DFT results

Calculations on NaAg3I4 (P-43m) (+1.5% biaxial strain in the (001) plane, other dimensions held) with PBE yield a computed minimum direct band gap of 1.781 eV.